First-principles data

harmonic transition-state theory on optB88-vdW//rev-vdW-DF2 gives the reaction Ru(acac)3* → Ru(CH3C(O)CHC(CH2)O)(acac)2* + H* on Ru(0001) precovered with 15.7 Si per nm² (1.59 nm² cell, acac: acetylacetonate) (remark: the same calculation in rev-vdW-DF2 missed its lab check on clean surfaces' barriers; the search may have missed a lower arrangement of the layer) a log10(k_f/s⁻¹) at 200 °C of 5.8, a log10(k_f/s⁻¹) at 300 °C of 6.9, a log10(k_f/s⁻¹) at 400 °C of 7.8, a log10 of the site-normalized backward rate constant in s⁻¹ at unit coverages, 300 °C of -9.7 and a log10 of the reaction probability per incident gas molecule at 300 °C of -1.7.
LAK on r2SCAN geometries gives a Zn atom (neighbours O at 1.92, 1.97, 2.02 and 2.03 Å; nearest metal In at 2.91 Å; 1.92 Å from the defect) at an O vacancy (charge +2; the missing O was bonded to 2 In and 1 Zn; nearest metals Zn at 1.9 Å, In at 1.9 Å, In at 2.3 Å, In at 3.1 Å and In at 3.2 Å) in amorphous InGaZnO_x (In/Ga/Zn molar ratio 4/1/1) (remark: such values missed their lab check; a learned potential made the glass) a ⁶⁷Zn C_Q of -21.2 MHz and a quadrupolar asymmetry parameter η_Q of 0.45.
DFT-PBEsol predicts that Ti on Al's site in AlSb [F-43m] (charge -1, 2 unpaired electrons) (remark: its small supercell probably lowers the symmetry) has a titanium–antimony distance for the 4 closest antimony neighbors of 2.70 Å and a Ti–Sb bond-stretching stiffness for each of the 4 Sb atoms closest to Ti of 5.7 eV/Å².
LAK on r2SCAN geometries gives an In atom (bonded to 5 O; 2.83 Å from the defect) at interstitial H (charge +1; as a hydroxyl; nearest metals Ga at 2.5 Å, Zn at 2.6 Å, Ga at 2.7 Å, In at 2.7 Å and In at 2.8 Å) in amorphous InGaZnO_x (In/Ga/Zn molar ratio 1/1/2) (remark: such values missed their lab check, which had only other elements; a learned potential made the glass; includes a lasting rearrangement of the glass) a ¹¹⁵In NMR quadrupolar coupling parameter C_Q of 219 MHz.